First-principles data

## ordered Sr0.5Ca0.5O2 (space group P4/mmm)
r2SCAN meta-GGA results
density: 4.09 g/cm³
energy above competing phases: 77 meV/atom
cohesive energy: 4.59 eV/atom

## SrMg2N2 (space group P-3m1)
r2SCAN meta-GGA results
density: 3.81 g/cm³
energy above competing phases: -29 meV/atom
cohesive energy: 3.84 eV/atom

## Cu33Ag7 (space group P1)
r2SCAN meta-GGA results
density: 9.46 g/cm³
energy above competing phases: 73 meV/atom
cohesive energy: 3.64 eV/atom
states at Fermi level: 0.28 per eV per atom

## La4Ni3Ir (space group Pmm2)
DFT-LDA results
density: 8.98 g/cm³
energy above competing phases: 28 meV/atom
states at Fermi level: 0.67 per eV per atom

## La2HgSb4 (space group P-4m2)
r²SCAN+rVV10 results
density: 7.67 g/cm³
energy above competing phases: 0 meV/atom
cohesive energy: 3.81 eV/atom
states at Fermi level: 0.41 per eV per atom

## SrIBr (space group Pnma)
r²SCAN+rVV10 results
density: 4.41 g/cm³
energy above competing phases: 65 meV/atom
cohesive energy: 3.77 eV/atom

## Sr4CaAu2O8 (space group I4/mmm)
r2SCAN meta-GGA results
density: 6.90 g/cm³
energy above competing phases: 43 meV/atom
cohesive energy: 4.75 eV/atom

## SrPd5 (space group P6/mmm)
r2SCAN meta-GGA results
density: 9.24 g/cm³
energy above competing phases: -15 meV/atom
cohesive energy: 4.09 eV/atom
states at Fermi level: 0.88 per eV per atom
experiment: density = 9.266 g/cm³ (Cu5Ca type)

## Hf2Fe7 (space group C2/m)
r2SCAN meta-GGA results
density: 10.10 g/cm³
energy above competing phases: 32 meV/atom
cohesive energy: 5.21 eV/atom
states at Fermi level: 0.54 per eV per atom

## SrCa7Ce8Re8H48 (space group F-43m)
r2SCAN meta-GGA results
density: 6.26 g/cm³
energy above competing phases: -19 meV/atom
cohesive energy: 3.67 eV/atom

## Zr6RuBi2 (space group P-62m)
r2SCAN meta-GGA results
density: 8.71 g/cm³
energy above competing phases: -5 meV/atom
cohesive energy: 5.45 eV/atom
states at Fermi level: 0.90 per eV per atom

## MgRuGa (space group I4mm)
r2SCAN meta-GGA results
density: 7.05 g/cm³
energy above competing phases: 37 meV/atom
cohesive energy: 3.87 eV/atom
states at Fermi level: 0.40 per eV per atom

## Ta54Be (space group P4/mmm), ISPIN = 1
r2SCAN meta-GGA results
density: 16.45 g/cm³
cohesive energy: 7.84 eV/atom
states at Fermi level: 1.164 per eV per atom

## LaPd2Sb2 (space group P4/nmm)
r2SCAN meta-GGA results
density: 8.60 g/cm³
energy above competing phases: -16 meV/atom
cohesive energy: 4.40 eV/atom
states at Fermi level: 0.35 per eV per atom

## HoCu4Al8 (space group I4/mmm)
r²SCAN+rVV10 results
density: 5.48 g/cm³
energy above competing phases: -9 meV/atom
states at Fermi level: 0.25 per eV per atom

## RuIr2Si2 (space group P-3m1)
r2SCAN meta-GGA results
density: 12.86 g/cm³
energy above competing phases: 35 meV/atom
cohesive energy: 6.57 eV/atom
states at Fermi level: 0.52 per eV per atom

## Sb10Se3 (space group R-3m)
HSE06+D3 results
density: 6.79 g/cm³
energy above competing phases: 21 meV/atom

## BaSrLaBiO6 (space group P-1)
r2SCAN meta-GGA results
density: 6.73 g/cm³
energy above competing phases: 11 meV/atom
cohesive energy: 5.30 eV/atom

## Ag2HgSe2 (space group C2/m)
r²SCAN+rVV10 results
density: 7.77 g/cm³
energy above competing phases: 28 meV/atom
cohesive energy: 2.65 eV/atom

## LiMg (space group Imma)
r²SCAN+rVV10 results
density: 1.28 g/cm³
energy above competing phases: -5 meV/atom
cohesive energy: 1.77 eV/atom
states at Fermi level: 0.40 per eV per atom

## wolframite-type MgMoO4
r2SCAN meta-GGA results
density: 4.69 g/cm³
energy above competing phases: 6 meV/atom
cohesive energy: 5.60 eV/atom

## CdBeTe2 (space group Pna21)
r²SCAN+rVV10 results
density: 5.63 g/cm³
energy above competing phases: 18 meV/atom
cohesive energy: 3.03 eV/atom

## CoTe7S7O29(SO3) (space group P1)
r2SCAN meta-GGA results
density: 3.97 g/cm³
energy above competing phases: 144 meV/atom
cohesive energy: 3.85 eV/atom

## La3AlTe6 (space group Cmc21)
r²SCAN+rVV10 results
density: 5.61 g/cm³
energy above competing phases: 30 meV/atom
cohesive energy: 4.66 eV/atom